* Ti$_{8}$C$_{4}$N$_{3}$(001) surface (space group C2/m): DFT-r2SCAN E$_{ad}$ (intact H$_{2}$, r2SCAN) -0.18 eV